Simulation summary

According to r²SCAN, the (100) surface of alpha-VIr (Cmmm) (ending in half a plane of Ir over V) has an average surface stress (f_xx + f_yy)/2 (positive in tension) of 2.5 N/m.

At the r2SCAN+U level, the (01-1) surface of SrV4O10 (P-1) (ending in O (out of VO) over V (out of VO) and O, from the bulk band edges) shows an electron affinity of 4.38 eV.

At the r2SCAN+rVV10 level, La2GeAt2 (P-3m1, No. 164) shows a minimum lanthanum–germanium bond distance d_min of 3.08 Å and a minimum lanthanum–astatine bond distance d_min of 3.39 Å.

According to HSE, Be_Ga-As_N in gallium nitride (remark: As_N–Be_Ga(+4) can rearrange into a lower defect; As_N–Be_Ga(+4) has rearranged away from the named sites; As_N–Be_Ga(+4) may not be converged; As_N–Be_Ga can rearrange into a lower defect) has a binding energy E_b (isolated defects minus complex) for (As_N-Be_Ga)⁴⁺ from As_N⁺ + Be_Ga⁰ + 3 h⁺ of 2.62 eV.

According to r2SCAN with HSE06 band edges, Al_Sn in strontium stannate (Imma, No. 74) (remark: further charges may be stable; The perfect crystal gains by a distortion that a defect or a carrier set off in another calculation, so it is probably unstable at 0 K, and these numbers are for the undistorted form) has a ZPL of the conduction-band-to-defect transition (initial charge state 0) of 2.42 eV, a Franck-Condon shift d_FC for capture of an electron by a center of charge 0 of 1.01 eV, a mean phonon energy E_ph for capture of an electron by the 0 charge state of 54 meV, a lower-bound estimate of the Huang–Rhys parameter S for electron trapping in charge state 0 of 18.6, a classical ΔE_b for nonradiative electron capture at charge 0 of 0.49 eV and a vertical emission energy for radiative electron capture by the 0 state of 1.41 eV.

At the r2SCAN with HSE06 band edges level, H_i in Y2BaSi2O7F2 (P-1, No. 2) (at the allowed chemical potentials that minimize its formation energy) shows a formation energy (charge +1, Fermi level at VBM) of -1.95 eV and a formation energy (charge -1, Fermi level at VBM) of 6.35 eV.

According to r2SCAN+rVV10 with HSE06 band edges, S_F in C8H4F3N (P2_1/c, No. 14) (defect on 4e at 0.2, 0.61, 0.25, at the chemical potentials of the phases the host would decompose to) has a formation energy (charge +1, Fermi level at VBM) of 0.50 eV, a formation energy (charge 0, Fermi level at VBM) of 1.77 eV and a formation energy (charge -1, Fermi level at VBM) of 4.54 eV.

At the r²SCAN level, a (100)-oriented CuPtLaCa surface (Amm2, No. 38) (outermost layer half a layer of CaPt, subsurface LaCu) shows a work function φ of 2.78 eV.